Simulation summary

Crystal, Space group, System, Method, Remark, Net spin on the atom (in its Voronoi cell) [electrons], Net s spin on the atom (in its PAW sphere) [electrons], Net p spin on the atom (in its PAW sphere) [electrons], Net d spin on the atom (in its PAW sphere) [electrons]
α-quartz SiO2, P3_221, "P-B pair (P_Si–B_Si), charge -1, spin 1/2, about C1 symmetry, nucleus: P with 4 O at 1.60 to 1.75 Å, part of the defect and with the most spin", hybrid DFT (HSE06), this charge is never the stable one, 0.512, 0.139, 0.167, 0.044